Calculated properties

SevenNet-0 (machine-learned potential) run on Mg₆Ca₃Sr₂Ba (C2/m, monoclinic) finished: isotropic shear modulus μ (Hill approximation) = 8.85 GPa, VRH Young's modulus = 23.19 GPa, maximum zone-centre phonon frequency ω_max of the modelled cell = 155.2 1/cm, mixing enthalpy with respect to P4/mmm BaCaMg₂ and P4/mmm SrCaMg₂ = -0.178 meV/atom, VRH Poisson's ratio = 0.310, longitudinal sound speed in the polycrystalline material = 3.740 km/s
PET-OMAD-S (machine-learned potential) run on Au₆NbTa₃ (Amm2, orthorhombic) finished: isotropic shear modulus μ (Hill approximation) = 58.09 GPa, VRH Young's modulus = 157.5 GPa, maximum zone-centre phonon frequency ω_max of the modelled cell = 191.4 1/cm, mixing enthalpy with respect to I4/mmm Nb₂Au₃ and I4/mmm Ta₂Au₃ = -1.584 meV/atom, VRH Poisson's ratio = 0.356, longitudinal sound speed in the polycrystalline material = 3.819 km/s
EAM (force field) run on Co₂Fe₃Zr (Imm2, orthorhombic) finished: isotropic shear modulus μ (Hill approximation) = 79.84 GPa, VRH Young's modulus = 211.3 GPa, maximum zone-centre phonon frequency ω_max of the modelled cell = 462.4 1/cm, VRH Poisson's ratio = 0.324, longitudinal sound speed in the polycrystalline material = 6.084 km/s, polycrystalline transverse sound velocity = 3.107 km/s
MACE-MPA-0 (machine-learned potential) run on ZnAgHf₄ (P4/mmm, tetragonal) finished: isotropic shear modulus μ (Hill approximation) = 50.23 GPa, VRH Young's modulus = 131.8 GPa, elastic stiffness coefficient c11 = 189.6 GPa, elastic stiffness coefficient c12 = 65.22 GPa, elastic stiffness coefficient c13 = 104.2 GPa, elastic stiffness coefficient c33 = 131.4 GPa
PET-OMAD-S (machine-learned potential) run on AgWZr (P4/nmm, tetragonal) finished: isotropic shear modulus μ (Hill approximation) = 48.72 GPa, VRH Young's modulus = 131.7 GPa, elastic stiffness coefficient c11 = 227.2 GPa, elastic stiffness coefficient c12 = 126.2 GPa, elastic stiffness coefficient c13 = 135.8 GPa, elastic stiffness coefficient c33 = 141.7 GPa
PET-MAD-S 1.6 (machine-learned potential) run on Tl₂YLaTe₃S (Pm, monoclinic) finished: isotropic shear modulus μ (Hill approximation) = 16.32 GPa, VRH Young's modulus = 40.66 GPa, maximum zone-centre phonon frequency ω_max of the modelled cell = 213.0 1/cm, mixing enthalpy with respect to P2/m LaYTl₂S₄ and P2/m LaYTl₂Te₄ = 14.34 meV/atom, VRH Poisson's ratio = 0.245, longitudinal sound speed in the polycrystalline material = 2.789 km/s
MACE-MPA-0 (machine-learned potential) run on IrSb2 (Fm-3m) finished: isotropic shear modulus μ (Hill approximation) = 35.70 GPa, VRH Young's modulus = 96.97 GPa, elastic stiffness coefficient c11 = 182.1 GPa, elastic stiffness coefficient c12 = 79.80 GPa, elastic stiffness coefficient c44 = 27.96 GPa, VRH Poisson's ratio = 0.358
PET-OMAD-S (machine-learned potential) run on Mo₃TaC₂N₂ (P3m1, trigonal) finished: isotropic shear modulus μ (Hill approximation) = 211.3 GPa, VRH Young's modulus = 523.6 GPa, elastic stiffness coefficient c11 = 545.2 GPa, elastic stiffness coefficient c12 = 194.7 GPa, elastic stiffness coefficient c13 = 208.3 GPa, elastic stiffness coefficient c33 = 725.4 GPa
DFT-PBEsol run on zinc-blende CuBr, pressure: 0.5 GPa finished: isotropic shear modulus μ (Hill approximation) = 12.43 GPa, VRH Young's modulus = 34.78 GPa, elastic stiffness coefficient c11 = 66.52 GPa, elastic stiffness coefficient c12 = 52.93 GPa, elastic stiffness coefficient c44 = 18.60 GPa [experiment: CuBr (F-43m) at ambient pressure: C11 = 43.5 GPa, C12 = 34.9 GPa, C44 = 14.7 GPa]
SevenNet-0 (machine-learned potential) run on Al₃In₂As₃P₂ (Imm2, orthorhombic) finished: isotropic shear modulus μ (Hill approximation) = 28.37 GPa, VRH Young's modulus = 74.27 GPa, VRH Poisson's ratio = 0.309, Vickers hardness (empirical model) = 4.284 GPa, longitudinal sound speed in the polycrystalline material = 5.030 km/s, polycrystalline transverse sound velocity = 2.644 km/s
DFT-PBEsol run on BaO (P63/mmc), started as wurtzite finished: isotropic shear modulus μ (Hill approximation) = 14.55 GPa, VRH Young's modulus = 40.52 GPa, total energy with respect to the NaCl-type structure = 28.22 meV/atom, VRH Poisson's ratio = 0.392 [experiment: BaO (rock salt, Fm-3m): shear modulus = 35.55 GPa (single crystal, 298 K, Hill average from single-crystal constants, ultrasonic pulse), Poisson's ratio = 0.287 (296 K, adiabatic, Hill average of single-crystal constants, ultrasonic pulse)]
DFT-PBEsol run on ZnTl2Se4 (I-4) finished: isotropic shear modulus μ (Hill approximation) = 16.18 GPa, VRH Young's modulus = 41.26 GPa, elastic stiffness coefficient c11 = 43.78 GPa, elastic stiffness coefficient c12 = 27.04 GPa, elastic stiffness coefficient c13 = 22.69 GPa